First-principles data

| Compound | Space group | Case | Theory | Remark | Result |
|---|---|---|---|---|---|
| tetragonal Pt2Si | I4/mmm | isolated [100] nanowire with a diameter of 0.45 nm, made, 4 atoms per unit cell, composition Pt2Si2 | RPBE on rescaled r2SCAN geometries | this method missed its lab check on elements' work functions; counted from a Fermi level inside its gap | Φ 4.94 eV |
| cubic Pt | Fm-3m | unsupported (111) film with a thickness of 1.13 nm, made, thickness: 5 atomic layers, adsorbate: F (ordered, top side only), coverage: 7.5 atoms/nm² | RPBE on rescaled PBEsol geometries | this method missed its lab check on elements' work functions | average work function of the top and bottom surfaces 6.63 eV |
| initially clean Au(100) after adsorption of 5.9 F atoms per nm² | - | 1.34 nm^2 surface supercell | r2SCAN+rVV10 | this method missed its lab check on level shifts | electron work function 7.13 eV; Φ(modified) − Φ(unmodified) 2.01 eV |
| initially bare HfN(100), after adsorbing 4.9 F per nm² | - | 0.81 nm² cell | r2SCAN+rVV10 | r2SCAN+rVV10's magnetism here may be an artefact | electron work function 5.07 eV; Φ(modified) − Φ(unmodified) 2.62 eV |
| initially bare Rh(100), after adsorbing 10.5 H per nm² | - | 1.15 nm² cell | RPBE//r2SCAN+rVV10 | r2SCAN+rVV10 missed its lab check on level shifts; r2SCAN+rVV10's magnetism here may be an artefact | electron work function 5.36 eV; Φ(modified) − Φ(unmodified) 0.44 eV |
| initially bare Cu(100), after adsorbing 3.9 S per nm² | - | 1.01 nm² cell | r2SCAN+rVV10 | this method missed its lab check on level shifts | electron work function 5.30 eV; Φ(modified) − Φ(unmodified) 0.71 eV |
| CN(ads) on Ir(100) | - | cell cross-section 1.19 nm^2 | rev-vdW-DF2 | - | work function for an areal density of 0.8 adsorbates per nm² 5.88 eV; average Bader charge per adsorbate at a coverage of 0.8 nm⁻² -0.70 e; work function for an areal density of 3.4 adsorbates per nm² 6.08 eV; average Bader charge per adsorbate at a coverage of 3.4 nm⁻² -0.69 e; work function for an areal density of 5.0 adsorbates per nm² 6.08 eV; average Bader charge per adsorbate at a coverage of 5.0 nm⁻² -0.64 e |
| initially clean Nb(110) after adsorption of 13.0 Br atoms per nm² | - | 0.92 nm^2 surface supercell | RPBE//r2SCAN+rVV10 | a rebuilt layer, which a real surface needn't reach; r2SCAN+rVV10 missed its lab check on level shifts | electron work function 4.61 eV; Φ(modified) − Φ(unmodified) 0.22 eV |